crystal & symmetry & system & functional & remark & m$_e$* [m0] \\
\hline
GeN$_8$Si$_3$Sn$_2$ & Pm & - & PBE & - & 0.31 \\
HfO$_8$Si$_3$ & C2 & [001] axis strained uniaxially by -0.8% & WC & - & 0.68 \\
InSb$_3$Se$_2$Te$_4$ & - & sheet & PBE & doubtful & 0.13 \\
ZrSiO$_4$ (zirconium(IV) silicate) & P4/nbm & sheared by +1.5% between the [100] and [001] axes & PBE & doubtful & 2.07 \\